First-principles data

At the r²SCAN level, V_O near the a-HfO2/a-InGaZnO4 interface (2.6 Å into the amorphous InGaZnO4 from interface 2, total charge +1, reaction: H in the O vacancy → the vacancy + H on a nearby anion) (remark: one path at one site in one model; only H's modes are counted; not checked against measurements) shows a zero-point correction to the forward barrier (with hydrogen) of -0.062 eV, a zero-point correction to the forward barrier (with deuterium) of -0.044 eV, a zero-point correction to the reverse barrier (with hydrogen) of -0.204 eV, a zero-point correction to the reverse barrier (with deuterium) of -0.144 eV, a zero-point correction to the reaction energy (with hydrogen) of 0.142 eV and a zero-point correction to the reaction energy (with deuterium) of 0.100 eV. According to r²SCAN-D4//ωB97X-D3(BJ), the gas-phase dissociative ionization e⁻ + (SiMe2OMe)2O → CH3Si(O)(CH3)OCH3⁺ (rearranged) + SiMe2(OMe) + 2 e⁻ (parent molecule: 1,3-dimethoxytetramethyldisiloxane) (remark: not checked against measurements) has a thermochemical threshold energy at 0 K of 11.89 eV. At the GGA-PBEsol level, rutile TiO2 with 2 Y for Ti and 2 F for O in 8 formula units (lowest arrangement found, stress-free, space group P1, the ideal rutile cell's axes a ≤ b) (remark: the same calculation in PBEsol on the r2SCAN+rVV10 structure missed its lab check; the rutile cell is partly reconstructed) shows an optical permittivity along a of 4.96, an optical permittivity along b of 4.77 and an optical permittivity along c of 5.58. According to HSE06 ΔSCF on r²SCAN+rVV10 geometries, a surface Zn atom (bonded to 3 O, and to Cl of the adsorbate; level with the adsorbate-free surface's top heavy atom; one of 4 alike) beside the adsorbed product of the step HfCl4 → HfCl3* + Cl* on clean (10-10) surface of wurtzite ZnO (θ = 0.75 nm⁻²) (remark: its lab check passed, but had no case like this; the product may have lower forms) has a core-level Zn 2p3/2 binding-energy shift (relative to the substrate's own line) of 0.41 eV.